Crystal & Space group & Method & Remark & Largest single-site spin moment (m_max) [μB] \\
\hline
strontium iron niobate & P21/c & PBEsol+U & not the ground state & 4.107 \\
V2MnBr6 & C2/m & DFT-LDA & not the ground state & 4.590 \\